Calculated properties

When Br1 Cl3 Li4 (C2/m, #12) (+3% biaxial strain in the (001) plane, other dimensions held) is calculated with GGA-PBEsol, the ΔE vs. the undeformed cell is 6.624 meV per atom and the ⟨σ∥⟩ (tension positive) is 2.039 GPa.